Formula  System  Method  Remark  ⁶⁷Zn quadrupolar coupling constant C_Q [MHz]
amorphous In-Zn oxide (In:Zn = 1:3)  Zn atom (bonded to 4 O at 1.98 to 2.05 Å), defect-free, quenched sample 1  LAK on r2SCAN geometries  such values missed their lab check; a learned potential made the glass  21.9